Calculated properties

r2SCAN gives lithium calcium orthophosphate (LiCaPO$_4$) [P6$_3$, hexagonal] a lowest principal piezoelectric d coefficient (E ∥ polar axis) of -1.1 pC/N, a largest squared coupling factor of the thickness-shear mode of 0.6 %, a maximum effective transverse piezoelectric coefficient e$_{31}$,f of 0.37 C m⁻² and a highest thin-film figure of merit for energy harvesting (e31,f²/ε) of 1.6 GPa.
r2SCAN predicts that lithium strontium orthophosphate (LiSrPO$_4$) [P31c, trigonal] has a lowest principal piezoelectric d coefficient (E ∥ polar axis) of 0.0 pC/N, a largest squared coupling factor of the thickness-shear mode of 2.0 %, a maximum effective transverse piezoelectric coefficient e$_{31}$,f of 0.29 C m⁻² and a highest thin-film figure of merit for energy harvesting (e31,f²/ε) of 1.3 GPa.
PBEsol gives Rb6BaSnNb6O21 [R3] a lowest principal piezoelectric d coefficient (E ∥ polar axis) of 7.8 pC/N, a largest squared coupling factor of the thickness-shear mode of 81.2 %, a maximum effective transverse piezoelectric coefficient e$_{31}$,f of 13.54 C m⁻² and a highest thin-film figure of merit for energy harvesting (e31,f²/ε) of 104.6 GPa.
PBEsol gives rhombohedral barium metatitanate a lowest principal piezoelectric d coefficient (E ∥ polar axis) of 6.3 pC/N, a largest squared coupling factor of the thickness-shear mode of 74.4 %, a maximum effective transverse piezoelectric coefficient e$_{31}$,f of 12.06 C m⁻² and a highest thin-film figure of merit for energy harvesting (e31,f²/ε) of 95.2 GPa.